Calculated properties

La6Rh3Pd in P2_1/m by PBEsol → net magnetic moment μ 0.00 μB per atom
ScHf3S6 in C2/m by PBEsol → net magnetic moment μ 0.00 μB per atom
In3SbS2 in Pmn2_1 by r²SCAN+rVV10 → net magnetic moment μ 0.00 μB per atom
Pr3TaO4I6 in P63/m by r²SCAN+rVV10 (remark: 4f moments left out) → net magnetic moment μ 0.00 μB per atom
KNa2ErI6 in C2 by r²SCAN+rVV10 (remark: 4f moments left out) → net magnetic moment μ 0.00 μB per atom
Mg2OSe in P4/nmm by r²SCAN+rVV10 → net magnetic moment μ 0.00 μB per atom
RuSb7Te16F48 in P1 by r²SCAN+rVV10 (remark: the magnetic order is undecided) → net magnetic moment μ 0.04 μB per atom
Lu2TiO5 in Pnma by r²SCAN → net magnetic moment μ 0.00 μB per atom
La2Cu15Zn2 in R-3m by r²SCAN → net magnetic moment μ 0.00 μB per atom
Nb2MoO6 in P4_2/mnm by r²SCAN+rVV10 → net magnetic moment μ 0.00 μB per atom
Tl3BO3 in P63/m by r²SCAN+rVV10 → net magnetic moment μ 0.00 μB per atom
RbGeIO6 in P312 by HSE06 → net magnetic moment μ 0.00 μB per atom
Li2Ni3MnO6 in C2 by r²SCAN+U → net magnetic moment μ 0.08 μB per atom
Bi4InSe7 in P-3m1 by r²SCAN+rVV10 → net magnetic moment μ 0.00 μB per atom
SnO2 in P-3m1 by r²SCAN → net magnetic moment μ 0.00 μB per atom
CdSiP2 in I-42d by r²SCAN+rVV10 → net magnetic moment μ 0.00 μB per atom
GdSb2 in Cmce by r²SCAN+rVV10 → net magnetic moment μ 0.00 μB per atom
Ge38Sb7PI8 in R3 by HSEsol → net magnetic moment μ 0.00 μB per atom
Y3Mg2CrS8 in R-3m by r²SCAN → net magnetic moment μ 0.00 μB per atom
Ba3Pt2Sb3 in Cmcm by r²SCAN → net magnetic moment μ 0.00 μB per atom
Cu2MgGeSe4 in I-4 by HSE06 → net magnetic moment μ 0.00 μB per atom
beta-NiC2O4 by r²SCAN+rVV10 → net magnetic moment μ 0.00 μB per atom
VCr2Si6 in C222 by r²SCAN (remark: the magnetic order is undecided) → net magnetic moment μ 0.11 μB per atom
YZr4N5 in Immm by r²SCAN → net magnetic moment μ 0.00 μB per atom
MgNi4O8 in R-3m by r²SCAN+U → net magnetic moment μ 0.00 μB per atom
Ga4Bi3As in I-42m by r²SCAN+rVV10 → net magnetic moment μ 0.00 μB per atom
Ti15VN16 in Im-3m by r²SCAN → net magnetic moment μ 0.00 μB per atom
Ag2W2O7 in P-1 by HSE06 → net magnetic moment μ 0.00 μB per atom
Ba4Sn4O11 in Amm2 by r²SCAN → net magnetic moment μ 0.00 μB per atom
τ-boride Ta2Co21B6 by r²SCAN → net magnetic moment μ 0.86 μB per atom
Ta4CoBe in P4/mcc by r²SCAN → net magnetic moment μ 0.00 μB per atom
CuZr4Se4S4 in F-43m by r²SCAN → net magnetic moment μ 0.00 μB per atom